* V₂CuAu (#99): r²SCAN field gradient Vzz (Cu) -1.74 ×10²¹ V/m², field gradient's asymmetry (Cu) 0.00, quadrupole coupling size (Cu) 9.25 MHz, highest NQR line (Cu) 4.62 MHz
* URhGe₂ (#71): r²SCAN field gradient Vzz (Rh) -5.12 ×10²¹ V/m², field gradient's asymmetry (Rh) 0.87
* Ba₁₂RhPd₅ (#12): r²SCAN+rVV10 field gradient Vzz (Rh) -0.79 ×10²¹ V/m², field gradient's asymmetry (Rh) 0.05
* ScSnO₂ (#166): r²SCAN field gradient Vzz (Sc) 3.50 ×10²¹ V/m², field gradient's asymmetry (Sc) 0.00, quadrupole coupling size (Sc) 18.6 MHz, highest NQR line (Sc) 3.99 MHz, field gradient Vzz (Sn) 13.7 ×10²¹ V/m², field gradient's asymmetry (Sn) 0.00
* NH₃SO₃ (#61): r²SCAN+rVV10 field gradient Vzz (N) 1.76 ×10²¹ V/m², field gradient's asymmetry (N) 0.11, quadrupole coupling size (N) 0.871 MHz, highest NQR line (N) 0.676 MHz, field gradient Vzz (S) 7.53 ×10²¹ V/m², field gradient's asymmetry (S) 0.08
* Sr₂H₃Cl (#164): r²SCAN field gradient Vzz (Sr) 5.25 ×10²¹ V/m², field gradient's asymmetry (Sr) 0.00, quadrupole coupling size (Sr) 38.7 MHz, highest NQR line (Sr) 6.46 MHz, field gradient Vzz (Cl) -0.108 ×10²¹ V/m², field gradient's asymmetry (Cl) 0.00
* YBO3 (Cmcm): r²SCAN field gradient Vzz (Y) 10.2 ×10²¹ V/m², field gradient's asymmetry (Y) 0.07, field gradient Vzz (B) 2.71 ×10²¹ V/m², field gradient's asymmetry (B) 0.11, quadrupole coupling size (B) 2.66 MHz, highest NQR line (B) 1.33 MHz
* La₂PtCu (#11): r²SCAN field gradient Vzz (Cu) 4.37 ×10²¹ V/m², field gradient's asymmetry (Cu) 0.08, quadrupole coupling size (Cu) 23.2 MHz, highest NQR line (Cu) 11.6 MHz
* ZrRhAuZn (#119): r²SCAN field gradient Vzz (Zr) -0.19 ×10²¹ V/m², field gradient's asymmetry (Zr) 0.00, quadrupole coupling size (Zr) 0.803 MHz, highest NQR line (Zr) 0.241 MHz, field gradient Vzz (Rh) -5.35 ×10²¹ V/m², field gradient's asymmetry (Rh) 0.00
* Mg₂Ni₃Ga₄ (#69): r²SCAN field gradient Vzz (Mg) -0.47 ×10²¹ V/m², field gradient's asymmetry (Mg) 0.94, quadrupole coupling size (Mg) 2.25 MHz, highest NQR line (Mg) 0.602 MHz, field gradient Vzz (Ga) -7.41 ×10²¹ V/m², field gradient's asymmetry (Ga) 0.46
* FrNaFe₂Cl₈ (#12): r²SCAN+U+rVV10 field gradient Vzz (Fe) -1.53 ×10²¹ V/m², field gradient's asymmetry (Fe) 0.41
* CeAuSb (#194): r²SCAN+rVV10 field gradient Vzz (Sb) -12.3 ×10²¹ V/m², field gradient's asymmetry (Sb) 0.00, quadrupole coupling size (Sb) 162 MHz, highest NQR line (Sb) 48.6 MHz
* GdOsIrSi₂ (#119): r²SCAN field gradient Vzz (Gd) -13.9 ×10²¹ V/m², field gradient's asymmetry (Gd) 0.00, quadrupole coupling size (Gd) 428 MHz, highest NQR line (Gd) 214 MHz, field gradient Vzz (Si) -1.43 ×10²¹ V/m², field gradient's asymmetry (Si) 0.71
* CrFe₂Pt (#123): r²SCAN field gradient Vzz (Cr) 0.98 ×10²¹ V/m², field gradient's asymmetry (Cr) 0.00, quadrupole coupling size (Cr) 3.55 MHz, highest NQR line (Cr) 1.77 MHz, field gradient Vzz (Fe) 4.08 ×10²¹ V/m², field gradient's asymmetry (Fe) 0.60
* Ca₂AsI (#166): r²SCAN+rVV10 field gradient Vzz (Ca) 1.66 ×10²¹ V/m², field gradient's asymmetry (Ca) 0.00, quadrupole coupling size (Ca) 1.63 MHz, highest NQR line (Ca) 0.350 MHz, field gradient Vzz (As) 3.15 ×10²¹ V/m², field gradient's asymmetry (As) 0.00
* hexagonal yttrium trihydroxide: r²SCAN field gradient Vzz (H) 4.52 ×10²¹ V/m², field gradient's asymmetry (H) 0.01, quadrupole coupling size (H) 0.312 MHz, highest NQR line (H) 0.235 MHz